Calculated properties

According to DFT (PBEsol), Cr2MoCo in Fm-3m (remark: doubtful) has an energy of formation of 0.17 eV per atom.

At the GW (G0W0 from r2SCAN) level, Ag2CdSnSTe3 in Cm (-1% uniaxial deformation along [010]) shows a calculated smallest direct gap of 0.530 eV.

According to SCAN, ScAlN2 in P4/mmm (+2.4% biaxial (001) strain at constant perpendicular cell length) has an energy relative to the unstrained cell of 18.89 meV/atom and a mean in-plane stress, positive in tension of 11.90 GPa.

According to AM05, ScAsSSe3 in P1 has a calculated smallest direct gap of 0.482 eV.

At the hybrid DFT (HSE06) level, YCuOS in P4/nmm (under an applied pressure of 5 GPa) shows a volume of 14.5 Å³ per atom.

At the hybrid DFT (HSE06) level, CsLiSnBr4Cl2 in C2 ((001) biaxial strain, ε = -3%) (remark: without LO-TO splitting) shows a top optical phonon of 302 cm⁻¹.

According to DFT (r2SCAN), Ba3Tl2O5Se in P4/mmm has an energy of formation of -1.85 eV per atom.

According to PET-OMat-S (machine-learned potential), In6AlP5As2 in R3m has a shear modulus (Hill average) of 30.66 GPa, a Young's modulus (Hill average) of 78.17 GPa, an elastic constant C11 of 104.7 GPa, an elastic constant C12 of 37.09 GPa, an elastic constant C13 of 30.82 GPa and an elastic constant C33 of 113.4 GPa.